Simulation summary

indium monochloride (P4/nmm)
functional: r²SCAN+rVV10
mass density: 4.27 g/cc
E_compound − E_competing phases: 27 meV atom⁻¹
cohesion energy: 2.96 eV/atom
measured: InCl (P213): density 4.2 g/cm³, cohesive energy 2.95 eV per atom

SrZn2As2 (I4/mmm), no spin
functional: r2SCAN
calculated direct band gap: 0.85 eV

KScSeS (R-3m)
functional: r²SCAN+rVV10
Fröhlich polaron mass for electrons: 1.041 mₑ
Fröhlich coupling constant for electrons: 1.75
large electron polaron binding energy: 67.4 meV
hole Fröhlich coupling constant α: 1.60
binding energy of the large hole polaron: 60.7 meV
mode-averaged longitudinal polar-optical phonon energy: 38 meV

NaAuTe (P63/mmc), temperature: 600
functional: PET-OMAD, anharmonic (SCPH), on a structure that the potential relaxed and DFT didn't
MLIP-based SCPH lowest static phonon frequency of the superlattice at 600 K: 15 cm^-1
lowest static phonon frequency among unit-cell-doubling modes at 600 K from SCPH using a machine-learning interatomic potential: 15 cm^-1
static-limit frequency of the softest q = 0 optical phonon at 600 K from SCPH with a machine-learned force field: 23 cm^-1
σ^A(600 K) from SCPH using an ML potential: 0.50
equilibrium volume at 600 K (SCPH, MLIP): 27.53 Å^3/atom
vibrational free energy at 600 K from SCPH with a machine-learned potential: -260.2 meV atom⁻¹